Calculated properties

## Cu2InGaO4 (space group P-3m1)
DFT-PBE results
remark: doubtful
static dielectric constant ε0: 10

## La2PbHfO6 (space group R-3)
DFT-PBEsol results
static dielectric constant ε0: 38

## KNO2 (space group Cm)
DFT-PBEsol results
static dielectric constant ε0: 4
expt.: KNO2 (phase not stated): static permittivity = 25 (305 K)

## Si2N2O (space group Cmc21), -1.5% biaxial strain in the (001) plane
DFT-PBEsol results
static dielectric constant ε0: 6
expt.: unstrained Si2N2O (Cmc21): static permittivity = 4.8 (ceramic, at 10 GHz)